DFT results

compound & symmetry & case & functional & remark & result \\
\hline
cubic Y2O3 & Ia-3 & Zr on Y's site next to interstitial H, charge -1, spin 1/2, on the Y site with 6 O at a mean 2.28 Å, about C1 symmetry, nucleus: Zr with 6 O at 2.15 to 2.26 Å, part of the defect and with the most spin & HSE06 & hardly checked against measurements for such a metal; the orbital term is left out, and may be large; the isotropic part lacks core polarization & axial hyperfine parameter b of ⁹¹Zr (defined by A∥ = a + 2b) -9.94 MHz \\
splitting of surface-bound SiHCl$_{3}$ into adsorbed SiCl$_{3}$ and one hydrogen adatom on the silicon-terminated (10$\bar{1}$2) face of TaSi$_{2}$ precovered with 6.5 iodine atoms per square nanometer & - & supercell area of 1.53 nm² & harmonic transition-state theory on r²SCAN+rVV10//rev-vdW-DF2 & the same calculation in rev-vdW-DF2 missed its lab check on clean surfaces' barriers; the barrier may be too high, as the path starts above the reactants' lowest state; the surface itself rearranges; the layer rearranges into a higher form than its reference, and a lower one may exist; the search may have missed a lower arrangement of the layer; may be too fast, as any rise to the separated fragments isn't counted & log10 of the reactive sticking probability at 300 °C, assuming no blocking by the layer -29.2 \\
amorphous In-Ga-Zn oxide (In:Ga:Zn = 2:3:1) & - & O atom (bonded to 1 In and 2 Ga; to 2 In and 2 Ga without the defect; 2.56 Å from the defect) at interstitial H (charge -1; as a hydroxyl; nearest metals Zn at 2.4 Å, In at 2.5 Å, In at 2.5 Å, Ga at 2.7 Å and Ga at 2.7 Å) & r2SCAN & not checked against measurements; a learned potential made the glass; metals trap two of the electrons, and in HSE06 such forms are almost never as stable as charge +1; without the cell's charged background, about 0.2 eV higher per unit of positive charge; with the core hole its sign may differ & O 1s binding energy shift in the initial-state approximation, relative to the O mean in the pristine film 0.45 eV; initial-state oxygen 1s core-electron binding energy minus that of the same atom without the defect -0.02 eV \\
an intermediate of the gas-phase ligand exchange BBr3 + BCl3 → BBr2Cl + BBrCl2 & - & singlet, with both the old and the new bonds & PW6B95-D3(BJ)//ωB97X-D3(BJ) & not checked against measurements & 298 K enthalpy referenced to the isolated reactants 59.4 kJ mol⁻¹ \\
perovskite-phase BaTiO$_{3}$ with Pb occupying 6 of the Ba sites in 8 formula units & - & single SQS, zero stress, space group P4mm, pseudocubic axes a ≤ b ≤ c & PBEsol on r²SCAN+rVV10 geometries & not checked against measurements & average Born effective charge of Pb along the a axis 3.64 e; average Z*$_{bb}$(Pb) 3.64 e; mean Born effective charge Z*$_{cc}$ of Pb 3.55 e; average Born effective charge of Ba along the a axis 2.96 e; average Z*$_{bb}$(Ba) 2.96 e; mean Born effective charge Z*$_{cc}$ of Ba 2.84 e \\
CuCl adsorbed on the Al/Cu-terminated (001) surface of η2-CuAl, indexed with b < c < a & - & - & rev-vdW-DF2 & - & shortest Cu_ads–Cu_surf distance 2.43 Å; nearest surface Al distance from adsorbate Cu 2.48 Å; nearest surface Al distance from adsorbate Cl 2.33 Å; copper–chlorine bond length in the adsorbate 2.25 Å \\
bare Pd(111) surface & - & surface Pd atom (bonded to 9 Pd, and to Si of the adsorbate; level with the adsorbate-free surface's top heavy atom) beside the adsorbed product of the step SiH4 → SiH3* + H*, coverage 0.95 × 10¹⁴ cm⁻² & r²SCAN ΔSCF on r²SCAN+rVV10 geometries & its lab check passed, but had no case like this; the product may have lower forms & Pd 3d5/2 binding energy (referenced to the Fermi level, calibrated to one measured line) 335.82 eV; Pd 3d5/2 core-level shift with respect to the substrate line 0.73 eV; ΔBE_initial(Pd 3d5/2) vs. substrate peak 0.20 eV; Pd 3d5/2 final-state shift vs. the substrate line 0.53 eV \\
(111) face of silicon whose topmost atoms each carry a single chlorine atom & - & O atom (in O2Ru; bonded to Ru, and to Si of the surface) of reacted RuO4 (split into ClO2Ru (with Cl from the slab, on Si) and 2 × O (on Si)), coverage 0.87 × 10¹⁴ cm⁻² & r²SCAN ΔSCF on r²SCAN+rVV10 geometries & not checked against measurements; other products may be lower; less sure, as electrons probably drifted into a level that the hole pulls down & O 1s BE shift (reference: O attached to Ru in RuO$_{4}$ vapor) -2.72 eV; core-hole screening part of the O 1s CLS relative to O bonded to Ru in an isolated RuO$_{4}$ molecule -1.36 eV \\
a-In–Ga–Zn–O with cation ratio In:Ga:Zn = 5:1:6 & - & Zn atom (neighbours O at 2.00, 2.01, 2.09 and 2.21 Å; H at 1.71 Å; nearest metal Zn at 2.85 Å; 1.71 Å from the defect) at interstitial H (charge -1; as H on metal; nearest metals Zn at 1.7 Å, In at 1.9 Å, Zn at 2.2 Å, Zn at 3.3 Å and Zn at 3.3 Å) & HSE06 on r²SCAN geometries & such values missed their lab check; a learned potential made the glass; usually not the lowest form at this charge & C_Q (e²qQ/h) of ⁶⁷Zn 18.3 MHz; quadrupole asymmetry parameter η 0.71 \\
SiH2Cl2 adsorbed on Si-terminated Mo3Si(110) precovered with 14.8 F per nm² & - & 1.35 nm² cell & rev-vdW-DF2 & the surface itself rearranges; the layer rearranges into a lower form than its reference; it may split as it lands; may include a further rebuilding of the surface & chlorine–silicon bond length in the adsorbate 2.06 Å; silicon–hydrogen bond length in the adsorbate 1.48 Å \\
N on O's site near the interface of SiO2 on the polar faces of GaN & - & 2.6 Å into the amorphous SiO2 from interface 2, the N face, (000-1), of GaN against SiO2, at a site bonded to 2 Si & r2SCAN & one site in one model; shallow levels aren't counted; includes a wider rearrangement of the stack & stable charge state q at E$_{F}$ = E$_{V}$ (GaN) 2 e; q (E$_{F}$ at GaN CBM) -1 e \\
SiBr3CH3 adsorbed on Si-terminated HfSi(210) (axes b < c < a) & - & - & optB88-vdW//rev-vdW-DF2 & the same calculation in rev-vdW-DF2 missed its lab check & adsorption energy E$_{ads}$ (negative = bound) -0.98 eV; E$_{form}$ using CH$_{4}$, SiH$_{4}$, HBr and H$_{2}$ gases as references -3.30 eV \\